WC predicts that Ti$_{3}$Sn (Pm$\bar{3}$m) (+0.8% biaxial strain parallel to (001)) has an average Fermi velocity of 1.815 10⁵ m/s.